Calculated properties

| Crystal | System | Functional | Remark | Result |
|---|---|---|---|---|
| the reaction Al(CH3)Cl2* → Al(CH3)Cl* + Cl* on Al/Sc-terminated Al3Sc(111) | - | harmonic transition-state theory on RPBE//rev-vdW-DF2 | - | log10 of the forward rate constant in s⁻¹ (200 °C) 11.4; log10 of the forward rate constant in s⁻¹ (300 °C) 11.6; log10 of the forward rate constant in s⁻¹ (400 °C) 11.7; log10 of the backward rate constant in s⁻¹ (300 °C, per site at unit coverages) 9.5; log10 of the reaction probability per collision from the gas (300 °C) 0.0 |
| the gas-phase ligand exchange Cu(iPr-amd) + Al(CH3)3 → Cu(CH3) + Al(iPr-amd)(CH3)2 | iPr-amd: N,N'-diisopropylacetamidinate | PW6B95-D3(BJ)//ωB97X-D3(BJ) | not checked against measurements | transition-state enthalpy at 298 K (relative to the separated reactants, singlet path, step 2 of 2) -135.7 kJ/mol |